{"formula": "InAlP2", "sg": "P-4m2", "case": "Ru on Al's site", "xc": "G0W0@r2SCAN + r2SCAN relaxation energies", "remark": "less sure for a partly filled d or f shell; not converged with the cell's size; not checked against measurements", "charge-state transition level (1+/0) referenced to the VBM [eV]": 0.96}
{"formula": "Mo(NH2)(CO)4* dissociation to Mo(NH)(CO)4* and H* on the Mo/N termination of β-Mo2N(001)", "xc": "optB88-vdW//rev-vdW-DF2", "remark": "this method puts whole depositions too far uphill; a ligand is bound by another atom than usual", "ΔE of reaction with adsorbates at infinite separation [eV]": 0.40}
{"formula": "sinoite (disilicon dinitride oxide)", "case": "substitutional F on the O site (F_O), overall spin moment 1 μB when the defect charge is 0, 0 μB when it is -1, metastable arrangement when it is 0", "xc": "DD-r2SCAN", "remark": "one charge is never the lowest (negative U); it has rearranged away from the named sites", "total mass-weighted distortion ΔQ (0/-1) [amu^½ Å]": 7.10, "peak atomic displacement for the 0/-1 charge-state pair [Å]": 0.96}
{"formula": "α-cristobalite SiO2(101) with 4.9 single silanols per nm²", "case": "reaction O-H* + SiH2(NMe2)2 → O-SiH2(NMe2)* + HNMe2 (first ligand exchange), 1.63 nm² cell", "xc": "HSE06-D3(BJ)//r2SCAN+rVV10 with a ωB97M-V cluster correction", "remark": "not checked against measurements", "reactant adsorption energy (negative if bound) [eV]": -0.90}
{"formula": "amorphous In-Ga-Zn oxide (In:Ga:Zn = 4:1:1)", "case": "O atom (bonded to 2 In and 2 Zn; 3.95 Å from the defect) at an O vacancy holding one H (charge -1; as H on metal; the missing O was bonded to 3 In; nearest metals In at 1.4 Å, In at 2.2 Å, In at 2.6 Å, In at 3.6 Å and Ga at 3.8 Å)", "xc": "LAK on r2SCAN geometries", "remark": "such values missed their lab check; a learned potential made the glass; metals trap two of the electrons, and in HSE06 such forms are almost never as stable as charge +1; includes a lasting rearrangement of the glass", "oxygen-17 quadrupolar coupling C_Q [MHz]": 3.60}
{"formula": "the reaction NH3* → NH2* + H* on Mo(321) precovered with 2.4 (Cp) per nm²", "case": "1.67 nm² cell", "xc": "rev-vdW-DF2", "remark": "this method missed its lab check on clean surfaces' barriers; the layer has a lower arrangement that the search missed; any barrier to entering the layer is left out", "Ea,app (from the gas-phase reactant) [eV]": -0.01}
{"formula": "clean Co(0001) single-crystal surface", "case": "ordered monolayer of the alkyne C12H5F17 (R-C≡CH → RCC* + ½ H2, R = 1H,1H,2H,2H-perfluorodecyl)", "xc": "rev-vdW-DF2", "remark": "this kind of calculation missed its lab check", "energetically most favorable coverage on a per-molecule basis (out of 2.72, 3.17 and 3.81) [molecules/nm²]": 2.72}
{"formula": "a single Ag adatom on Ir(111) under 3% of biaxial compression", "xc": "RPBE", "remark": "the same calculation in r2SCAN+rVV10 missed its lab check on metal adatoms", "energy change on adsorbing an isolated atom on the surface (negative if bound) [eV]": -1.979}